Computed values

| Crystal | Space group | Case | Method | Hole effective mass m$_{h}$* harmonically averaged over directions [m_0] |
|---|---|---|---|---|
| BiSbTe$_{3}$ | R3m, No. 160 | ultrathin sheet, 3 monolayers | LDA | 0.370 |